{"formula": "P at the coincidence interface of Ir(111) with N-terminated wurtzite AlN(000-1)", "case": "one solute atom per 0.77 nm², matched at 4:3 surface cells, rotated by 30°, AlN strained by 1% and 1%", "xc": "r2SCAN", "remark": "not checked against measurements; an idealized interface, with no sites tried inside the AlN; the fracture surfaces are metastable; includes a transfer of charge that parted faces wouldn't have", "E_seg^FS, solute from a bulk substitutional site in Ir to the AlN fracture surface (negative = binding) [eV]": -3.87}